Calculated properties

r2SCAN+U run on NpF3 (P63/mmc) finished: mean Bader charge on neptunium atoms = 2.41 e, mean Bader charge on fluorine atoms = -0.80 e
r2SCAN+rVV10 run on Na2Ag2CaBr6 (C2/m, monoclinic) finished: mean Bader charge on sodium atoms = 0.87 e, mean Bader charge on silver atoms = 0.54 e, mean Bader charge on calcium atoms = 1.56 e, mean Bader charge on bromine atoms = -0.73 e
r2SCAN run on Lu4Rh7Ge6 (Im-3m, cubic) finished: mean Bader charge on lutetium atoms = 1.73 e, mean Bader charge on rhodium atoms = -0.78 e, mean Bader charge on germanium atoms = -0.25 e
r2SCAN+rVV10 run on BaCa3Pd (I4mm, tetragonal) finished: mean Bader charge on barium atoms = 0.76 e, mean Bader charge on calcium atoms = 0.76 e, mean Bader charge on palladium atoms = -3.05 e
r2SCAN run on Pd7AgAu4 (P-1) finished: mean Bader charge on palladium atoms = 0.03 e, mean Bader charge on silver atoms = 0.19 e, mean Bader charge on gold atoms = -0.10 e
r2SCAN run on BaAu6Al4 (P1, triclinic) finished: mean Bader charge on barium atoms = 1.37 e, mean Bader charge on gold atoms = -1.42 e, mean Bader charge on aluminum atoms = 1.79 e
r2SCAN run on Ti3Au2Zn4 (C2/m, monoclinic) finished: mean Bader charge on titanium atoms = 1.31 e, mean Bader charge on gold atoms = -1.50 e, mean Bader charge on zinc atoms = -0.23 e
r2SCAN run on SrPd (Cmcm, orthorhombic) finished: mean Bader charge on strontium atoms = 1.30 e, mean Bader charge on palladium atoms = -1.30 e